First-principles data

V2MnSbO8 in Cmmm was studied in r²SCAN+U, where its effective density of states in the valence band at 300 K equals 6e+19 cm⁻³, its splitting between the top valence band and the next same-spin band equals 0.57 eV and its depth of the opposite-spin valence-band top below the VBM equals 1.07 eV.
AmMnTeO6 in C2/c was studied in r²SCAN+U, where its effective density of states in the valence band at 300 K equals 3.1e+20 cm⁻³, its splitting between the top valence band and the next same-spin band equals 0.00 eV and its depth of the opposite-spin valence-band top below the VBM equals 2.34 eV.
CH4EuNaO7P2 in P21/c was studied in r²SCAN+rVV10, where its effective density of states in the valence band at 300 K equals 1.1e+21 cm⁻³, its splitting between the top valence band and the next same-spin band equals 0.00 eV and its depth of the opposite-spin valence-band top below the VBM equals 0.11 eV.
Within r2SCAN, KRbF6 in C2/m is found to have an effective density of states in the valence band at 300 K of 4.5e+20 cm⁻³, a splitting between the top valence band and the next same-spin band of 0.00 eV and a depth of the opposite-spin valence-band top below the VBM of 0.40 eV.
weberite CrNiNa2F7 was studied in r²SCAN+U, where its effective density of states in the valence band at 300 K equals 2.2e+21 cm⁻³, its splitting between the top valence band and the next same-spin band equals 0.00 eV and its depth of the opposite-spin valence-band top below the VBM equals 0.13 eV.
Within r²SCAN+U, K2MnFeCl6 in I4/m is found to have an effective density of states in the valence band at 300 K of 3.8e+20 cm⁻³, a splitting between the top valence band and the next same-spin band of 0.55 eV and a depth of the opposite-spin valence-band top below the VBM of 0.94 eV.
Within r2SCAN, BaRhS2O8 in P-1 is found to have an effective density of states in the valence band at 300 K of 6.4e+20 cm⁻³, a splitting between the top valence band and the next same-spin band of 0.17 eV and a depth of the opposite-spin valence-band top below the VBM of 0.06 eV.
NiKFr2F6 in I4/mmm was studied in r²SCAN+U, where its effective density of states in the valence band at 300 K equals 8.5e+20 cm⁻³, its splitting between the top valence band and the next same-spin band equals 0.57 eV and its depth of the opposite-spin valence-band top below the VBM equals 0.53 eV.
UCu2Ca2S5 in C2/m was studied in r2SCAN, where its effective density of states in the valence band at 300 K equals 2.8e+20 cm⁻³, its splitting between the top valence band and the next same-spin band equals 0.07 eV and its depth of the opposite-spin valence-band top below the VBM equals 0.42 eV.
Mn2LiNa3O6 in C2/m was studied in r²SCAN+U, where its effective density of states in the valence band at 300 K equals 5.8e+20 cm⁻³, its splitting between the top valence band and the next same-spin band equals 0.01 eV and its depth of the opposite-spin valence-band top below the VBM equals 0.34 eV.
RaPuP2O8 in C2/c was studied in r2SCAN, where its effective density of states in the valence band at 300 K equals 9.8e+20 cm⁻³, its splitting between the top valence band and the next same-spin band equals 0.00 eV and its depth of the opposite-spin valence-band top below the VBM equals 0.37 eV.
TiCaRbCl6 in C2/c was studied in r²SCAN+U+rVV10, where its effective density of states in the valence band at 300 K equals 4.7e+20 cm⁻³, its splitting between the top valence band and the next same-spin band equals 0.00 eV and its depth of the opposite-spin valence-band top below the VBM equals 1.87 eV.